With r2SCAN meta-GGA, we obtain for tetragonal LaSiTa (P4/nmm) a directionally averaged bare plasma frequency of 3.032 eV, an ωp (basal plane) of 3.309 eV, a c-axis unscreened plasma energy of 2.380 eV, a mean ρ0 × λ over crystal directions of 21.71 10⁻¹⁶ Ω m², a (ρλ)_ab of 18.58 10⁻¹⁶ Ω m² and an out-of-plane (c-axis) ρλ product of 32.74 10⁻¹⁶ Ω m². With r2SCAN meta-GGA, we obtain for cubic La4O (Pm-3m) a directionally averaged bare plasma frequency of 4.571 eV and a mean ρ0 × λ over crystal directions of 11.70 10⁻¹⁶ Ω m². With r2SCAN meta-GGA, we obtain for CaZrIr2 (P4/mmm) a directionally averaged bare plasma frequency of 5.303 eV, an ωp (basal plane) of 4.977 eV, a c-axis unscreened plasma energy of 5.901 eV, a mean ρ0 × λ over crystal directions of 14.68 10⁻¹⁶ Ω m², a (ρλ)_ab of 17.25 10⁻¹⁶ Ω m² and an out-of-plane (c-axis) ρλ product of 11.31 10⁻¹⁶ Ω m². With GGA-PBEsol, we obtain for cubic BRu3Zr (Pm-3m) a directionally averaged bare plasma frequency of 4.680 eV, a mean ρ0 × λ over crystal directions of 11.86 10⁻¹⁶ Ω m², a νH of 0.252, a longitudinal wave velocity of the polycrystalline aggregate of 6.824 km/s, a speed of sound (shear waves, polycrystal) of 3.928 km/s and a ΘD (elastic) of 544.0 K.